[r2SCAN meta-GGA] orthorhombic LaNiZn [Pnma, No. 62]: interband ε2 (0.5 eV) = 64, interband ε2 (0.75 eV) = 49, interband ε2 (1 eV) = 39, interband ε2 (1.25 eV) = 30, interband ε2 (1.5 eV) = 25, interband ε2 (2 eV) = 22
[r2SCAN meta-GGA] hexagonal RuIr [P-6m2, No. 187]: interband ε2 (0.5 eV) = 99, interband ε2 (0.75 eV) = 61, interband ε2 (1 eV) = 47, interband ε2 (1.25 eV) = 41, interband ε2 (1.5 eV) = 44, interband ε2 (2 eV) = 45
[r2SCAN meta-GGA] tetragonal ErNi2Ge2 [I4/mmm, No. 139]: interband ε2 (0.5 eV) = 53, interband ε2 (0.75 eV) = 32, interband ε2 (1 eV) = 22, interband ε2 (1.25 eV) = 13, interband ε2 (1.5 eV) = 11, interband ε2 (2 eV) = 9.3
[r2SCAN meta-GGA] orthorhombic Ho3Ir [Pnma, No. 62]: interband ε2 (3 eV) = 14, interband ε2 (5 eV) = 6.9
[r2SCAN meta-GGA] triclinic ScTaNb4 [P-1, No. 2]: interband ε2 (3 eV) = 16, interband ε2 (5 eV) = 15
[r2SCAN meta-GGA] cubic HfSb [P213, No. 198]: interband ε2 (3 eV) = 16, interband ε2 (5 eV) = 14
[r2SCAN meta-GGA] Zr3Pt12Ga [P4/mmm]: interband ε2 (0.5 eV) = 22, interband ε2 (0.75 eV) = 22, interband ε2 (1 eV) = 17, interband ε2 (1.25 eV) = 23, interband ε2 (1.5 eV) = 33, interband ε2 (2 eV) = 36
[r2SCAN meta-GGA] cubic TiRuIrIn [F-43m, No. 216]: interband ε2 (0.5 eV) = 15, interband ε2 (0.75 eV) = 13, interband ε2 (1 eV) = 13, interband ε2 (1.25 eV) = 24, interband ε2 (1.5 eV) = 30, interband ε2 (2 eV) = 30
[r2SCAN meta-GGA] orthorhombic CuAu5Al [Cmcm, No. 63]: interband ε2 (0.5 eV) = 84, interband ε2 (0.75 eV) = 62, interband ε2 (1 eV) = 53, interband ε2 (1.25 eV) = 35, interband ε2 (1.5 eV) = 21, interband ε2 (2 eV) = 15
[r2SCAN meta-GGA] orthorhombic Sc4PdGe3 [Pmm2, No. 25]: interband ε2 (3 eV) = 12, interband ε2 (5 eV) = 9.7
[r2SCAN meta-GGA] SmNi4Si [Cmmm]: interband ε2 (3 eV) = 9.7, interband ε2 (5 eV) = 6.2
[r2SCAN meta-GGA] tetragonal VGaAl [I4/mmm, No. 139]: interband ε2 (3 eV) = 24, interband ε2 (5 eV) = 17
[r2SCAN+rVV10] tetragonal Cu3SbTe4 [I-42m, No. 121]: interband ε2 (3 eV) = 8.5, interband ε2 (5 eV) = 7.4
[r2SCAN meta-GGA] tetragonal MgPd4Pt4 [I4/mmm, No. 139]: interband ε2 (0.5 eV) = 134, interband ε2 (0.75 eV) = 82, interband ε2 (1 eV) = 59, interband ε2 (1.25 eV) = 39, interband ε2 (1.5 eV) = 28, interband ε2 (2 eV) = 16
[r2SCAN meta-GGA] cubic CaYRu4 [F-43m, No. 216]: interband ε2 (3 eV) = 11, interband ε2 (5 eV) = 6.3
[r2SCAN meta-GGA] Na2Au3Si2 [C2/m]: interband ε2 (0.5 eV) = 8.7, interband ε2 (0.75 eV) = 27, interband ε2 (1 eV) = 27, interband ε2 (1.25 eV) = 20, interband ε2 (1.5 eV) = 18, interband ε2 (2 eV) = 14
[r2SCAN meta-GGA] rhombohedral Zr4RhIr2 [R-3m, No. 166]: interband ε2 (3 eV) = 13, interband ε2 (5 eV) = 14
[r2SCAN meta-GGA] orthorhombic Sr3Au4Si4 [Immm, No. 71]: interband ε2 (3 eV) = 7.1, interband ε2 (5 eV) = 7.1
[r2SCAN meta-GGA] ScZrInAl [P4mm]: interband ε2 (3 eV) = 15, interband ε2 (5 eV) = 10
[r2SCAN meta-GGA] Mg3Pd12Zn [P4/mmm]: interband ε2 (0.5 eV) = 84, interband ε2 (0.75 eV) = 52, interband ε2 (1 eV) = 24, interband ε2 (1.25 eV) = 17, interband ε2 (1.5 eV) = 17, interband ε2 (2 eV) = 17
[r2SCAN meta-GGA] hexagonal MgNbB4 [P6/mmm, No. 191]: interband ε2 (3 eV) = 11, interband ε2 (5 eV) = 9.5
[r2SCAN meta-GGA] orthorhombic Ca5ScAu6 [Cmmm, No. 65]: interband ε2 (3 eV) = 6.4, interband ε2 (5 eV) = 5.5
[r2SCAN meta-GGA] tetragonal SrIrPdGaSn [P4/nmm, No. 129]: interband ε2 (3 eV) = 8.7, interband ε2 (5 eV) = 5.1
[r2SCAN meta-GGA] orthorhombic HfTa5 [Cmmm, No. 65]: interband ε2 (0.5 eV) = 105, interband ε2 (0.75 eV) = 42, interband ε2 (1 eV) = 28, interband ε2 (1.25 eV) = 15, interband ε2 (1.5 eV) = 10, interband ε2 (2 eV) = 6.6
[r2SCAN meta-GGA] hexagonal TaRhZn [P63/mmc, No. 194]: interband ε2 (0.5 eV) = 31, interband ε2 (0.75 eV) = 31, interband ε2 (1 eV) = 28, interband ε2 (1.25 eV) = 31, interband ε2 (1.5 eV) = 32, interband ε2 (2 eV) = 22
[r2SCAN meta-GGA] La2PdPt4Ge3 [P-4m2]: interband ε2 (0.5 eV) = 63, interband ε2 (0.75 eV) = 32, interband ε2 (1 eV) = 27, interband ε2 (1.25 eV) = 20, interband ε2 (1.5 eV) = 17, interband ε2 (2 eV) = 15
[r2SCAN meta-GGA] tetragonal PuRh2Au [P4/mmm, No. 123]: interband ε2 (3 eV) = 24, interband ε2 (5 eV) = 12
[r2SCAN meta-GGA] Nb2Ru3Zn2 [C2/m]: interband ε2 (3 eV) = 34, interband ε2 (5 eV) = 12
[r2SCAN meta-GGA] hexagonal DyRhBi [P-62m, No. 189]: interband ε2 (3 eV) = 18, interband ε2 (5 eV) = 11
[r2SCAN+rVV10] La2N [P-3m1]: interband ε2 (3 eV) = 4.0, interband ε2 (5 eV) = 6.0
[r2SCAN meta-GGA] Y2ZrAlN [P4/mmm]: interband ε2 (3 eV) = 14, interband ε2 (5 eV) = 5.8
[r2SCAN meta-GGA] hexagonal Ti4SnBiN2 [P-6m2, No. 187]: interband ε2 (0.5 eV) = 43, interband ε2 (0.75 eV) = 42, interband ε2 (1 eV) = 37, interband ε2 (1.25 eV) = 32, interband ε2 (1.5 eV) = 26, interband ε2 (2 eV) = 18